PBE run on GeSi3 (space group P2/m) finished: unit-cell parameter a = 6.781 Å, lattice constant b = 3.921 Å, c lattice constant = 6.786 Å, density ρ = 3.062 g cm⁻³, average distance from each atom to its closest neighbor = 2.381 Å, β (conventional cell) = 109.4 degrees